{"formula": "Al4SbAs3", "sg": "P-43m", "case": "O on As's site", "xc": "HSE06 hybrid DFT", "(+1/−1) defect level above the top of the valence band [eV]": 0.85, "(+1/−1) defect level below the bottom of the conduction band [eV]": 0.51}
{"formula": "Se2O5", "sg": "P2_1/c, #14", "case": "O monovacancy (V_O), 4e (0.21, 0.61, 0.88)", "xc": "DD-RSH-CAM", "remark": "further charges may be stable; From another starting structure this defect rearranged the whole cell, so a lower form exists, its energies are upper limits, and its levels may be wrong", "(0/−2) defect level above the top of the valence band [eV]": 4.35, "(0/−2) defect level below the bottom of the conduction band [eV]": 2.13}